reaction RhCp(CO)* → Rh(Cp)* + CO* on Rh(100) / rev-vdW-DF2 (remark: this method missed its lab check; a ligand is bound by another atom than usual; an adsorbate's ring lies on the surface, and has nearly left its metal) / forward barrier E_a,fwd, referenced to the adsorbed reactant 0.08 eV